Crystal & Symmetry & Theory & Result \\
\hline
Hf$_{2}$RhPt & Pmc2$_{1}$ & r²SCAN & lightness in the CIE L*a*b* color space 74; color coordinate a* 1; CIE b* -2; C* value in CIELAB color space 2 \\
SrY$_{2}$Ga$_{2}$ & P4/mbm & r²SCAN & Bader volume averaged over Y sites 21.3 Å3; Bader volume averaged over Sr sites 22.6 Å3; Bader volume averaged over Ga sites 35.4 Å3 \\
Zr$_{2}$SbSe$_{2}$ & R$\bar{3}$m & r²SCAN+rVV10 & lightness in the CIE L*a*b* color space 68; color coordinate a* -1; CIE b* 1; C* value in CIELAB color space 2 \\
FrLiF2 & C2/c & r²SCAN shifted to the HSE06 gap & direct absorption onset at α = 1 μm⁻¹ 7.73 eV; computed optical absorption onset relative to E$_{g}$ 0.10 eV; direct absorption onset at α = 10 μm⁻¹ 8.74 eV; direct absorption coefficient at 589 nm 0.00 per μm; photovoltaic efficiency limit of a 0.5 μm film from direct optical transitions 0.0 % \\